r2SCAN+rVV10 predicts that MgSbF5 (P21/c) has an atomic volume of 13.4 Å³ per atom.
r2SCAN meta-GGA gives a (110)-oriented fluorite-type CoSi<sub>2</sub> surface (NSP calculation) an E<sub>surf</sub> of 1.97 J/m².
r2SCAN meta-GGA gives a (110)-oriented IrMoTa<sub>2</sub> surface (Fm-3m, No. 225) (remark: on (110), next to Ta) a r²SCAN barrier height ΔE‡ for dissociating adsorbed CH<sub>4</sub> of 0.64 eV, a dissociative adsorption barrier of gas-phase CH<sub>4</sub> (r2SCAN) of 0.507 eV and an E<sub>TS</sub> for CH<sub>4</sub> dissociation in r2SCAN of 0.51 eV.
r2SCAN meta-GGA gives InTe<sub>3</sub> (Im-3, No. 204) a theoretical electronic band gap of 0.00 eV.
HSE06, as a correction to r2SCAN predicts that a (100)-oriented BaTe<sub>3</sub> surface (P-42<sub>1</sub>m, No. 113) has an electron affinity (EA) from the HSE06 hybrid functional of 4.20 eV and an ionization energy of the lowest-energy surface (HSE06) of 5.72 eV.
GGA-PBEsol predicts that Ni<sub>4</sub>ZrHf<sub>2</sub>Si<sub>4</sub> (Immm, No. 71) has an atomic volume of 13.8 Å³ per atom.
DFT-LDA gives Re<sub>2</sub>N (P6<sub>3</sub>/mmc, No. 194) a shear modulus μ of 212 GPa and a Young's modulus E of 550 GPa.
r2SCAN meta-GGA predicts that a (20-3)-oriented Sc<sub>7</sub>La<sub>8</sub>CaO<sub>24</sub> surface (P-1, No. 2) has an ionisation energy of 5.80 eV.
r2SCAN meta-GGA gives VBiO<sub>4</sub> (Pbcn, No. 60) a crystallographic density D<sub>x</sub> of 6.74 g/cm³, an E<sub>hull</sub> (compound itself excluded from the hull) of 8 meV per atom and a cohesive energy of 5.14 eV atom⁻¹. Measurements on it find a density of 6.57 g/cm³ (pucherite, calculated from X-ray cell).
r2SCAN+rVV10 predicts that ZnBaSb<sub>2</sub> (P4/nmm, No. 129) has a crystallographic density D<sub>x</sub> of 6.23 g/cm³, a cohesive energy of 3.13 eV atom⁻¹ and a Fermi-level density of states of 0.102 per eV per atom. In experiments on ZnBaSb2 (SrZnBi2 type, I4/mmm), the density is 6.12 g/cm³ (single crystal, X-ray density, X-ray diffraction).
r2SCAN+rVV10 predicts that a (001)-oriented Te<sub>3</sub>SeO<sub>8</sub> surface (P-1, No. 2) has an E<sub>surf</sub> of 0.22 J/m².
r2SCAN meta-GGA gives AlGe (Pbca) an atomic volume of 20.2 Å³ per atom.
r2SCAN+rVV10 gives a neutral La monovacancy in AgLa<sub>3</sub>SiSe<sub>7</sub> (P6<sub>3</sub>, No. 173) (μ_La at the La-rich limit) a formation energy E<sub>f</sub> of 9.00 eV.
DD-RSH-CAM with spin-orbit coupling predicts that ZnAl2GeN4 (I-42m) has a theoretical DD-RSH-CAM E<sub>g</sub>(min. direct) − E<sub>g</sub>(fundamental) of 0.00 eV.
r2SCAN meta-GGA predicts that FeMn<sub>5</sub> (P4/mmm, No. 123) has an atomic volume of 13.9 Å³ per atom.
r2SCAN+rVV10 predicts that a neutral Cd monovacancy in ordered Cd<sub>0.8</sub>Zn<sub>0.2</sub>Se (R3m, No. 160) (μ_Cd at the Cd-rich limit) has a formation energy E<sub>f</sub> of 3.50 eV.